[PBE0-D3(BJ)//ωB97X-D3(BJ)] gas-phase DEA channel GeH2(NH3) + e⁻ → GeH(NH3)⁻ (as loosely bound fragments) + H (remark: not checked against measurements): 0 K thermochemical threshold energy = 2.33 eV
[rev-vdW-DF2] clean Mo(110), ordered monolayer of the sulfonic acid C18H38O3S (R-SO3H → RSO3* + ½ H2, R = octadecyl) (remark: not checked against measurements; a small difference, which magnifies errors): reaction energy ΔEr per molecule inserted into the monolayer (from 3.58 to 4.09 molecules/nm², negative if downhill) = -3.8 eV, reaction energy ΔEr per molecule inserted into the monolayer (from 4.09 to 4.77 molecules/nm², negative if downhill) = -4.4 eV
[scalar-relativistic PBE0] isolated system of one neutral phosphorus atom and one neutral cesium atom, lowest-energy state found, with respect to the isolated atoms (remark: not checked against measurements): energy relative to the separated atoms at R = 0.6 Å = 888.0 eV, energy relative to the separated atoms at R = 0.7 Å = 538.6 eV, energy relative to the separated atoms at R = 0.8 Å = 342.7 eV, energy relative to the separated atoms at R = 0.9 Å = 230.7 eV, energy relative to the separated atoms at R = 1 Å = 161.1 eV, energy relative to the separated atoms at R = 1.1 Å = 111.7 eV
[HSE06] monoclinic arsenic triselenide in No. 14, magnesium at the arsenic position (Mg_{As}), site 4e (3 × Se, mean bond length 2.42 Å): nearest-neighbour Mg–Se distance, charge state +3 = 2.60 Å, Mg off-site displacement, q = +3 = 2.32 Å, nearest-neighbour Mg–Se distance, charge state +1 = 2.56 Å, Mg off-site displacement, q = +1 = 1.43 Å, nearest-neighbour Mg–Se distance, charge state -1 = 2.54 Å, Mg off-site displacement, q = -1 = 0.31 Å
[HSE06 + Boltzmann transport with a constant mean free path] B2 YRh in Pm-3m, r2SCAN structure (remark: the same calculation in r2SCAN missed its lab check; the mean Hall coefficient's sign depends on the scattering that is assumed): initial slope dρ_H/dB of the ordinary Hall resistivity at 295 K (negative if electron-like) = 0.098 ×10⁻¹⁰ m³/C
[DD-PBE0] N-for-O substitution in amorphous In-Ga oxide with 1 In to every 1 Ga, threefold O site in the pristine host, with Ga at 1.83 Å and In at 2.09 and 2.10 Å (remark: a learned potential made the glass; not checked against measurements, and a related check on crystals missed; a single hole may be bound too weakly; one site in one model): acceptor level (0/−) below Ec = 0.77 eV, acceptor level (0/−) above Ev = 2.68 eV
[r2SCAN] low-density a-InGaZnO4 model with ρ = 5.24 g·cm⁻³, 24 Zn atoms, defect-free, melt-quenched sample 3 (remark: not checked against measurements; a learned potential made the glass): average initial-state Zn 1s binding energy shift of the 21 atoms coordinated by 4 O, relative to the average over all Zn atoms = -0.06 eV
[transition-state theory on HSE06-D3(BJ)//r2SCAN+rVV10] OH-terminated amorphous Ta2O5 (4.7 OH nm⁻²), reaction Ru(tmm)(CO)3 → Ru(tmm)(CO)2* + CO (Ru(tmm)(CO)3 = tricarbonyl(trimethylenemethane)ruthenium) at a full inhibitor layer of acetylacetone (enol) (bound by Hacac + OH* → C5H7O2* + H2O; 3.1 per nm²), cell footprint 1.27 nm², gas pressure set to 10 Pa (remark: not checked against measurements; an unconfirmed saddle; one patch of a glass that a learned potential made; the slab has a lower form; with estimated vibrations): log10 of the net rate per site in s⁻¹ at 150 °C, ignoring competing reactions = -17.1, log10 of the net rate per site in s⁻¹ at 250 °C, ignoring competing reactions = -14.0, log10 of the net rate per site in s⁻¹ at 350 °C, ignoring competing reactions = -11.9